Calculated properties

When a Zn atom (neighbours O at 1.92, 1.94, 1.97 and 2.01 Å; nearest metal Zn at 2.72 Å) in InGaZnO4 in the amorphous phase (melt-quench model no. 3, without defects) is calculated with r2SCAN ΔSCF (remark: not checked against measurements; a learned potential made the glass), the Zn 2p core-level binding energy shift relative to the Zn average in the defect-free film is 0.21 eV.